[r²SCAN on HSE06 geometries] corundum (Al₂O₃), Y–O defect pair (Y_Al–Oᵢ), spin-1 center in the +2 charge state, symmetry close to C1: net spin on all the Al atoms = -0.01 electrons, net spin on all the O atoms = 2.00 electrons, net spin on all the Y atoms = 0.01 electrons
[rev-vdW-DF2//r²SCAN+rVV10] α-quartz SiO2(10-10) with 7.6 vicinal silanols per nm², after replacing 0.8 OH per nm² by Cl, reaction OH(surface) + 1/2 Cl2(g) → Cl(surface) + 1/2 O2(g) + 1/2 H2(g), surface area of 1.31 nm² per cell (remark: not checked against measurements): mean reaction energy (from zero up to this coverage) = 2.06 eV
[DD-r²SCAN] monoclinic HfO₂ (space group No. 14), S–vacancy defect pair (S_O–V_O), 3-fold Hf-coordinated O site (mean distance 2.08 Å) and 3-fold Hf-coordinated O site (mean distance 2.08 Å), total magnetic moment 1 μB for q = +3 and 0 μB for q = +2, metastable configuration for q = +2 (remark: it has rearranged away from the named sites; one charge is never the lowest (negative U); from an extrapolated curve; such barriers missed their lab check, and real ones can be far lower): classical capture barrier from the configuration-coordinate curves (electron capture at charge +3) = 2.17 eV
[r²SCAN+rVV10] fluorinated w-ZnO(101̄0), 11.9 F nm⁻², Cl atom (in Cl3Ti; bonded to Ti, and to 2 Zn of the surface) of reacted TiCl4 (split into Cl3Ti (on F, O and Zn) and Cl (on Zn)), adsorbed at an areal density of 0.75/nm² (remark: the surface is metastable, as it has a lower form; other products may be lower): bond length Cl-Ti = 2.61 Å, shortest bond length Cl-Zn (to the surface) = 2.35 Å, longest bond length Cl-Zn (to the surface) = 2.47 Å, height above the adsorbate-free surface's top heavy atom = 0.4 Å
[LAK on r²SCAN geometries] amorphous InGaZnO₄ (a-InGaZnO₄), H atom (neighbours In at 1.74 Å (which has 4 O), In at 1.93 Å (4 O); nearest O at 2.26 and 2.33 Å) at an O vacancy holding one H (charge -1; as H on metal; the missing O was bonded to 3 In; nearest metals In at 1.7 Å, In at 1.8 Å, In at 2.2 Å, Zn at 3.1 Å and In at 3.2 Å) (remark: such values missed their lab check, which had only other elements; a learned potential made the glass; it may ionize in a larger cell; metals trap two of the electrons, and in HSE06 such forms are almost never as stable as charge +1): quadrupole coupling C_Q of ²H = 0.083 MHz, field-gradient asymmetry η = 0.09
[DD-r²SCAN] diamond cubic Si (space group Fd-3m), Bi on Si's site next to Sb on Si's site, net spin 0 μB at charge +2 and 1 μB at charge +1 (remark: the pair isn't bound at some charges; such barriers missed their lab check, and real ones can be far lower): Marcus capture barrier (electron capture at charge +2) = 1.11 eV, classical capture barrier from the configuration-coordinate curves (hole capture at charge +1) = 1.31 eV
[HSE06 ΔSCF on r²SCAN+rVV10 geometries] hydroxylated (0001) slab of hexagonal La₂O₃ (OH coverage: 10.0 nm⁻²), O atom (in HO2; bonded to O, and to 3 La of the surface) of the adsorbed product of the step OH* + H2O2 → OOH* + H2O, adsorbed at an areal density of 0.83/nm² (remark: its lab check passed, but had no case like this; one of several forms of this termination; the surface is metastable, as it has a lower form; the substrate's O line converged slowly; the product may have lower forms; a little less sure, as it converged slowly): core-level O 1s binding-energy shift (relative to the substrate's own line) = 3.23 eV
[r²SCAN with a full core hole] amorphous In-Ga-Zn oxide (In:Ga:Zn = 5:1:6), O atom (neighbours Zn at 1.98 Å (which has 5 O), Zn at 2.02 Å (4 O), In at 2.20 Å (6 O), In at 2.33 Å (5 O)), defect-free, quenched sample 5, 1 eV broadening, energy scale calibrated to ZnO's measured peak (remark: not checked against measurements; a learned potential made the glass): peak cross-section of the O K-edge absorption (1st of 3 peaks) = 1.29 Mb, peak cross-section of the O K-edge absorption (2nd of 3 peaks) = 0.82 Mb, peak cross-section of the O K-edge absorption (3rd of 3 peaks) = 0.41 Mb
[optB86b-vdW] an antiparallel bilayer of H-WTe2 on PtS2 in AbC AcA stacking, sites lettered from the bottom, anions in capitals, strained to a common lattice (remark: not checked against measurements): valence band maximum relative to the vacuum above = -4.871 eV, conduction band minimum relative to the vacuum above = -4.198 eV
[RPBE//r²SCAN+rVV10] clean 4H-SiC(112̄0), etch step SF6(g) → 4 F (each on 1 Si) + SF2 (on 1 C) (SF6 breaking its S-F bond), surface area of 1.07 nm² per cell (remark: not checked against measurements; its electronic state is in doubt): reaction energy (from the separated reactants to the product) = -8.65 eV